Computed values

Within r²SCAN, Ga2SiS (I-42d, #122) is found to have a shear modulus G of 41 GPa and an elastic modulus of 102 GPa. Mg2ZnS3 (Cc, #9) was studied in r²SCAN, where its shear modulus G equals 25 GPa and its elastic modulus equals 66 GPa.